TiSnO4 (Cmmm) by LDA -> computed maximum gap around the Fermi energy 1.577 eV, computed ε(lowest unoccupied) − ε(highest occupied) 1.577 eV
ordered Hf0.5Zr0.5 (11-20) surface (P-6m2, No. 187), 12.9 Å slab by r2SCAN+rVV10 (remark: doubtful) -> mean density of states in a window of roughly ±0.2 eV centred on EF 0.724 states/eV per atom
MnFe2Al (Immm, No. 71), neutral Al-site vacancy (V_Al), +0.75% biaxial strain in the (100) plane (cubic {110}), 32-atom supercell, referenced to the pure elements by GGA-PBEsol -> defect formation energy 4.2 eV
ordered Hf0.5Zr0.5O2 (I41/a, No. 88), neutral Zr-site vacancy (V_Zr), 24-atom host supercell, chemical potentials taken from the elemental phases by SevenNet-l3i5+D3(BJ) (machine-learned potential) -> defect formation energy 14.4 eV
CuPt-ordered In0.5Ga0.5P by r²SCAN -> V/N 23 Å³ per atom
ScNbC2 (R-3m) by GGA-PBE -> lowest q = 0 optical phonon frequency ν_opt (minus sign if imaginary) 193.1 1/cm
Ta2W2CN3 (Imm2, No. 44) by GGA-PBEsol -> formation energy per atom -0.8 eV per atom
IrCu2Al3 (100) surface (Cmmm, No. 65), 6.3 Å slab by GGA-PBEsol -> surface energy γ 1.4 J m-2